DFT results

r2SCAN predicts that Pt2NiIn (P4/mmm) has a net magnetization of 0.2 μB per atom.
PBEsol+U predicts that CoSnCl5F (#1) (2 GPa) has a net magnetization of 0.4 μB per atom.
PBEsol predicts that CrIr3 (#221) has a net magnetization of 0.3 μB per atom.
r²SCAN+SOC gives VSnO2 (#166) a net magnetization of 0.5 μB per atom.